DFT results

Q: What does r²SCAN give for FeCoB2 (Amm2) (remark: doubtful)?
A: The density of states within about 0.2 eV of the Fermi level is 0.429 states/eV per atom, the mean Fermi velocity is 2.178 10⁵ m/s, the spin polarisation near the Fermi level is 26.52 % and the largest spin moment on one atom is 1.313 μB.

Q: What does PET-OMAD-S+D3(BJ) (machine-learned potential) give for Ga2In4As3Sb3 (P3m1, No. 156)?
A: The bulk modulus is 51 GPa.

Task: estimate the GGA-PBEsol result for CoNiHf3Si4 (cobalt nickel hafnium silicide) (Cm, No. 8).
Answer: density of states within about 0.2 eV of the Fermi level 0.514 states/eV per atom

Task: estimate the MACE-MPA-0 (machine-learned potential) result for intermetallic MoMnCoZn (F-43m, No. 216).
Answer: shear modulus (Hill average) 53.33 GPa, Young's modulus (Hill average) 145.3 GPa, elastic constant C11 200.4 GPa, elastic constant C12 164.7 GPa, elastic constant C44 106.3 GPa and Poisson's ratio (Hill average) 0.363

Task: estimate the r²SCAN result for Cs2NaTiCl6 (cesium sodium titanium chloride) (Fm-3m, No. 225).
Answer: volume 28 Å³ per atom

Task: estimate the MACE-MPA-0 (machine-learned potential) result for KScHfTiO6 (F-43m, No. 216).
Answer: energy of formation -2.9 eV per atom

Task: estimate the HSE06+BSE result for HfO2 (I41/amd) (on the lattice of AmO2).
Answer: binding energy of the lowest direct exciton 0.634 eV, energy of the lowest bright exciton 4.969 eV and refractive index at 589 nm with excitons 2.096
As measured, unstrained HfO2 (phase not stated) has a refractive index of 1.95 (infrared).

Q: What does PBEsol+DMFT give for TiNbO4 (titanium niobium oxide) (I-4m2, No. 119)?
A: The largest lasting moment of a d shell in the paramagnet is 0.818 μB and the largest instantaneous moment of a d shell is 1.361 μB.

Q: What does GGA-PBEsol give for intermetallic HfPd2In (P4/mmm, No. 123) (+1.6% equibiaxial strain in (001)) (remark: without LO-TO splitting)?
A: The top optical phonon is 169 cm⁻¹.

Task: estimate the HSE06 result for TiFeN (titanium iron nitride) (P4/nmm, No. 129).
Answer: net moment 1.0 μB per atom

Q: What does HSE06 give for Ni5Co2Pt4 (Cm) (remark: doubtful: it includes the strain energy of another functional's geometry)?
A: The energy of formation is -0.3 eV per atom.

Task: estimate the HSE06 result for W2Co3Cu (R-3m).
Answer: elastic constant C13 147.8 GPa, elastic constant C33 396.3 GPa, elastic constant C44 87.22 GPa, largest spin moment on one atom 2.182 μB, Poisson's ratio (Hill average) 0.307 and longitudinal speed of sound in a polycrystal 5.363 km/s

Q: What does r²SCAN give for intermetallic In4Bi (Cmce, No. 64)?
A: The volume is 30 Å³ per atom.

Q: What does HSE06 give for YGaCl6 (yttrium gallium chloride) (R-3, No. 148) (lattice parameters set to BiGaCl6 values)?
A: The calculated smallest direct gap is 4.547 eV, the shear modulus (Hill average) is 18.04 GPa, the Young's modulus (Hill average) is 41.62 GPa, the elastic constant C11 is 37.81 GPa, the elastic constant C12 is -0.85 GPa and the elastic constant C13 is 16.09 GPa.

Q: What does HSE06 give for orthorhombic tridymite (SiO2) (C2221, No. 20) (ε_[100] = -2%, uniaxial) (remark: doubtful)?
A: The hole mass (harmonic mean over directions) is 2.705 m_e.

Task: estimate the EAM (force field) result for intermetallic AuAg (Pm-3m, No. 221).
Answer: volume 17 Å³ per atom

Task: estimate the rev-vdW-DF2 result for RbOsOBr4 (C2/m).
Answer: volume 26 Å³ per atom

Task: estimate the PBEsol+DMFT result for CoPd7 (I4/mmm).
Answer: largest lasting moment of a d shell in the paramagnet 1.917 μB and largest instantaneous moment of a d shell 2.014 μB

Task: estimate the BEEF-vdW result for intermetallic Co2Ni3Al3 (Amm2, No. 38).
Answer: volume 12 Å³ per atom

Task: estimate the CHGNet 0.3.0 (machine-learned potential) result for CsScMnI6 (P312) (+1.5% biaxial strain in the (0001) plane).
Answer: volume 49 Å³ per atom

Q: What does GGA-PBEsol give for Mg2Au3Ag4 (C2/m)?
A: The density of states within about 0.2 eV of the Fermi level is 0.238 states/eV per atom.

Task: estimate the GGA-PBEsol result for intermetallic InY2Pd3 (P4/mmm, No. 123) (remark: doubtful: the k-mesh, or the interpolation on it, may be too coarse).
Answer: density of states within about 0.2 eV of the Fermi level 0.537 states/eV per atom

Q: What does GGA-PBEsol give for Li2Ga2S3Te (C2, No. 5)?
A: The energy of formation is -0.9 eV per atom.

Task: estimate the rev-vdW-DF2 result for ZrHfSnSe6 (zirconium hafnium tin selenide) (P3m1, No. 156).
Answer: elastic constant C33 36.27 GPa, elastic constant C44 9.71 GPa and Poisson's ratio (Hill average) 0.235

Task: estimate the WC result for Ni2Cu4Al9 (P-3m1) (at 5 GPa).
Answer: density of states within about 0.4 eV of the Fermi level 0.228 states/eV per atom

Task: estimate the optB88-vdW result for Ca2Ni3As (calcium nickel arsenide) (R-3m, No. 166).
Answer: density of states within about 0.2 eV of the Fermi level 0.567 states/eV per atom

Task: estimate the HSE06 result for ordered Cs1.5Rb0.5Se (Fmmm, No. 69).
Answer: energy relative to the P-4m2 order -0.846 meV/atom

Task: estimate the HSE06 result for Ba2FeCuO4 (barium iron copper oxide) (C2/m, No. 12) (pressure: 4.5 GPa).
Answer: calculated band gap 2.8 eV

Q: What does r²SCAN give for AgCu2GaS4 (silver copper gallium sulfide) (Pmn21, No. 31) (uniaxially strained by -3% along [001], zero transverse strain)?
A: The density of states within about 0.4 eV of the Fermi level is 0.651 states/eV per atom, the energy relative to the unstrained cell is 8.022 meV/atom and the uniaxial stress, positive in tension is -4.436 GPa.

Task: estimate the GGA-PBEsol result for Ag2HgSnS3Se (Cm).
Answer: volume 25 Å³ per atom

Q: What does HSE06@PBE give for wurtzite GeC (P63mc, No. 186) (-2.25% (0001) biaxial strain, out-of-plane dimension fixed)?
A: The calculated band gap is 3.1 eV.

Task: estimate the optB88-vdW result for C22H12N2O2S (P-1, No. 2) (pressure: 4 GPa) (remark: doubtful).
Answer: mean electron mass 4.02 electron masses